{"compound": "a-SiO2 (4.1 OH/nm²)", "system": "bis(cyclopentadienyl)dimethylhafnium adsorbed, surface cell area 1.45 nm²", "method": "HSE06-D3(BJ)//r²SCAN+rVV10", "remark": "not checked against measurements; one patch of a glass that a learned potential made; the slab has a lower form", "E_ads of the molecule (negative = bound) [eV]": -1.35}